compound & space group & functional & remark & mixing enthalpy with respect to I$\bar{4}$2d MgCdTe$_2$ and I$\bar{4}$2d MgCdSe$_2$ [meV per atom] \\
\hline
orthorhombic ordered Mg$_{0.5}$Cd$_{0.5}$Te$_{0.5}$Se$_{0.5}$ & I2$_1$2$_1$2$_1$, orthorhombic & HSE06 & doubtful: it includes the strain energy of another functional's geometry & 16.18 \\
monoclinic ordered Mg$_{0.5}$Cd$_{0.5}$Te$_{0.25}$Se$_{0.75}$ & C2, monoclinic & revTPSS & doubtful: it includes the strain energy of another functional's geometry & 7.891 \\